Calculated properties

We ran rev-vdW-DF2 on interstitial H beneath the Si-terminated C49-TiSi<sub>2</sub>(021) surface (axes a < c < b, the most weakly bound atom of an adsorbed layer of 9.8 H atoms/nm² (8 per cell), with the others left on the surface, most stable site up to 2.37 Å deep) (remark: the real surface would probably be partly covered by its own adatoms; metastable, as a structure with another adatom moved lies lower) and found that its lowest of the three H normal-mode frequencies in a rigid host is 761 cm⁻¹, its median of the three hydrogen vibration frequencies in the rigid-lattice approximation is 995 cm⁻¹ and its H vibrational frequency (highest of three modes, frozen lattice) is 1378 cm⁻¹.